Crystal, Symmetry, Functional, Result
mu-Co6Nb7, -, PET-OMAD-S (machine-learned potential), mean atomic volume 13.8 Å³/atom
triclinic GaAl5As5Se, "P1, no. 1", r2SCAN meta-GGA, calculated density 4.914 g cm⁻³; average distance from each atom to its closest neighbor 2.596 Å; lattice parameter a 6.455 Å; b-axis length 6.468 Å; cell parameter along the c axis 6.490 Å; average Ga-site bond length (6 nearest neighbors) 2.702 Å
Co3PdNi4, C2/m, DFT (PBEsol), distance from cobalt to the closest atom in its first coordination shell 2.409 Å; longest Co bond length in the first coordination shell 2.627 Å
hexagonal Sc6RuSe2 (scandium ruthenium selenide), "P-62m, no. 189", r2SCAN+rVV10, DOS near EF (about ±0.2 eV) 0.908 states/eV per atom